Computed values

Task: estimate the r2SCAN+rVV10 result for YIrSn (P$\bar{6}$2m).
Answer: maximum plasma frequency 4.20 eV and ω$_p$,max/ω$_p$,mid 1.5

Q: What does r2SCAN+rVV10 give for LuTe (P$\bar{6}$m2)?
A: The maximum plasma frequency is 3.21 eV and the ω$_p$,max/ω$_p$,mid is 1.1.